TASK gives In substituting for Ge in HfGeO4 in I41/amd (1 in 8) a net spin moment of the cell of 0.996 μB and a largest spin moment on one atom of 0.126 μB.

r²SCAN gives Bi substituting for Se (site 1 of 3) in La3CuSnSe7 in P63 (1 in 14) a net spin moment of the cell of 1 μB and a largest spin moment on one atom of 0.275 μB.

r²SCAN gives Al_Fe in β-FeSO4 (1 out of 8) a net spin moment of the cell of 27 μB and a largest spin moment on one atom of 3.471 μB.

r²SCAN predicts that P_O (next to 4 Sc) in ScO2 in C2/m (1 out of 16) has a net spin moment of the cell of 1 μB and a largest spin moment on one atom of 0.167 μB.

r2SCAN+D3(BJ) gives neutral O_i in 2H-VSe2 (supercell size: 24 atoms) (remark: doubtful: the moment doesn't fit the electron count, so bands are partly filled on this k-mesh) a net spin moment of the cell of 9.77 μB and a largest spin moment on one atom of 1.260 μB.

PBEsol gives Na_Si (site 3 of 3) in HP2-SiS2 (1 out of 12) a net spin moment of the cell of 1 μB and a largest spin moment on one atom of 0.253 μB.

r²SCAN predicts that Ta_Hf in GeHfO3 in R3m (1 out of 9) has a net spin moment of the cell of 0.998 μB and a largest spin moment on one atom of 0.584 μB.

r²SCAN predicts that Re_Ga (3-fold site) in FeGa3 in P42/mnm (1 out of 24) (remark: doubtful) has a net spin moment of the cell of 2 μB and a largest spin moment on one atom of 1.180 μB.

r²SCAN gives Pd_Lu in M'-LuTaO4 (1 out of 4) a net spin moment of the cell of 1 μB and a largest spin moment on one atom of 0.639 μB.

r²SCAN predicts that neutral Ni_Sc in ScNiF5 in C2/c (supercell size: 28 atoms) (remark: not the ground state) has a net spin moment of the cell of 11 μB and a largest spin moment on one atom of 1.893 μB.

HLE17 gives Sn_Nb in wolframite-type ScNbO4 in P2/c (1 out of 8) a net spin moment of the cell of 1 μB and a largest spin moment on one atom of 0.291 μB.

SOGGA predicts that neutral V_Ba in Ba2RuAlO6 in Fm-3m (supercell size: 30 atoms) (remark: not the ground state; doubtful: the moment doesn't fit the electron count, so bands are partly filled on this k-mesh) has a net spin moment of the cell of 6.481 μB and a largest spin moment on one atom of 1.573 μB.

PBEsol predicts that Bi_Sn in CoB2SnO6 in R-3 (1 out of 4) has a net spin moment of the cell of 13 μB and a largest spin moment on one atom of 2.651 μB.

HSE06 gives neutral V_Ga (site 1 of 3) in Ga3AlP2As2 in Pm (supercell size: 32 atoms) (remark: doubtful) a net spin moment of the cell of 1 μB.

r2SCAN+D4 gives S_Cl (site 3 of 3) in Zn2Cl3Br in Pmm2 (1 out of 12) a net spin moment of the cell of 1 μB and a largest spin moment on one atom of 0.543 μB.

HLE17 gives P_S (site 1 of 2) in Ag2Al2S3Se in C2 (1 out of 12) a net spin moment of the cell of 0.996 μB and a largest spin moment on one atom of 0.336 μB.